Computed values

crystal & symmetry & system & method & remark & result \\
\hline
dimolybdenum carbide(010) surface & Pnnm, no. 58 & 7.8 Å thin film & HISS+SOC & - & electronic density of states near the Fermi level (within about 0.2 eV) 0.584 states/eV per atom \\
P1 Rh3 Y1 & I4mm, no. 107 & - & vdW-DF-C09 & - & electronic density of states near the Fermi level (within about 0.2 eV) 0.547 states/eV per atom \\
CaZnGe & P63/mmc & (11-20) surface, 6.4 Å film & DFT-HSE06 & doubtful & electronic density of states near the Fermi level (within about 0.2 eV) 0.265 states/eV per atom \\
B2 Ru1 Ti2(100) surface & P4/mbm, no. 127 & 11.6 Å thin film & r²SCAN+rVV10 & - & electronic density of states near the Fermi level (within about 0.2 eV) 0.573 states/eV per atom \\
Hf1 N1 Nb2(101) surface & P4/nmm, no. 129 & 9.3 Å thin film & DFT-HSE06 & - & electronic density of states near the Fermi level (within about 0.2 eV) 0.622 states/eV per atom \\
Ir3Ni & P4/mmm & - & r²SCAN-L & - & electronic density of states near the Fermi level (within about 0.2 eV) 1.056 states/eV per atom; mean Fermi velocity ⟨v$_F$⟩ 4.280 10⁵ m/s \\
Ge4 Ir2 Ni1 & - & (001)-oriented slab, roughly 11 angstroms thick, using the ordered phase's crystallographic axes, outermost iridium atoms replaced by platinum & DFT-HSE06 & - & electronic density of states near the Fermi level (within about 0.2 eV) 0.297 states/eV per atom \\
TiTaW2 & F-43m & (110) surface, 9.0 Å film & DFT-HSE06 & - & electronic density of states near the Fermi level (within about 0.2 eV) 0.940 states/eV per atom \\
Co2 Fe1(110) surface & C2/m, no. 12 & 13.6 Å thin film & HSEsol & - & electronic density of states near the Fermi level (within about 0.2 eV) 0.341 states/eV per atom; spin polarization around the Fermi energy -15.34 %; maximum site-projected spin moment 3.343 μB \\
Cu1 La1 Mg1 Zn1 & F$\bar{4}$3m, no. 216 & - & DFT (LDA) & - & electronic density of states near the Fermi level (within about 0.2 eV) 0.510 states/eV per atom; mean Fermi velocity ⟨v$_F$⟩ 4.344 10⁵ m/s \\
Y3RhAl3Sn2 & P-62m & (10-10) surface, 18.6 Å film & r²SCAN+SOC & - & electronic density of states near the Fermi level (within about 0.2 eV) 0.347 states/eV per atom \\
Pt3 Ru4(110) surface & I4/mmm, no. 139 & 9.5 Å thin film & r²SCAN+D3(BJ)-ATM+SOC & - & electronic density of states near the Fermi level (within about 0.2 eV) 1.079 states/eV per atom \\
Al1 La3 Pd6 Zn2 & - & (10$\bar{1}$0)-oriented slab, ≈10-Å-thick layer, indices in the ordered crystal's lattice basis & DFT-PBEsol & - & electronic density of states near the Fermi level (within about 0.2 eV) 0.569 states/eV per atom \\
Au2 Sc1 Si1(001) surface & Cmcm, no. 63 & 3.5 Å thin film & DFT-HSE06 & - & electronic density of states near the Fermi level (within about 0.2 eV) 0.637 states/eV per atom \\
MoMn2Al & - & (110) film, about 8 Å thick & DFT (LDA) & - & electronic density of states near the Fermi level (within about 0.2 eV) 0.890 states/eV per atom; spin polarization around the Fermi energy -33.45 %; maximum site-projected spin moment 1.704 μB \\
Hf1 Ru3 Sc2(101) surface & P4/mmm, no. 123 & 12.1 Å thin film & DFT-PBEsol & - & electronic density of states near the Fermi level (within about 0.2 eV) 0.715 states/eV per atom \\
AlB2-type gadolinium diboride(11$\bar{2}$0) surface & - & 8.2 Å thin film & DFT (LDA) & - & electronic density of states near the Fermi level (within about 0.2 eV) 0.455 states/eV per atom; spin polarization around the Fermi energy -18.76 %; maximum site-projected spin moment 7.236 μB \\
Ga2 Pt2 Zn1 & P4/mbm, no. 127 & - & optPBE-vdW & - & electronic density of states near the Fermi level (within about 0.2 eV) 0.196 states/eV per atom \\
Ag2 Au7(10$\bar{1}$0) surface & P$\bar{3}$1m, no. 162 & 8.6 Å thin film & DFT (LDA) & doubtful & electronic density of states near the Fermi level (within about 0.2 eV) 0.203 states/eV per atom \\
Co2Pt & - & (110) film, about 7 Å thick ({100} on the underlying cubic axes) & AM05 & - & electronic density of states near the Fermi level (within about 0.2 eV) 1.151 states/eV per atom; spin polarization around the Fermi energy -60.34 %; maximum site-projected spin moment 1.882 μB \\
HfPtPd2 & I4/mmm & (100) surface, 4.0 Å film & DFT-PBEsol & - & electronic density of states near the Fermi level (within about 0.2 eV) 0.459 states/eV per atom \\
C4 Mo2 Ti1 Zr1(010) surface & C2/m, no. 12 & 4.6 Å thin film & v2-sregTM & - & electronic density of states near the Fermi level (within about 0.2 eV) 0.420 states/eV per atom \\
Co1 Cr5(100) surface & Cmmm, no. 65 & 5.9 Å thin film & DFT-r2SCAN & doubtful & electronic density of states near the Fermi level (within about 0.2 eV) 0.811 states/eV per atom; spin polarization around the Fermi energy 15.72 %; maximum site-projected spin moment 2.825 μB \\
Al1 Ni1 Pd1 Ti1(110) surface & F$\bar{4}$3m, no. 216 & 6.4 Å thin film & DFT-PBEsol & doubtful & electronic density of states near the Fermi level (within about 0.2 eV) 0.622 states/eV per atom \\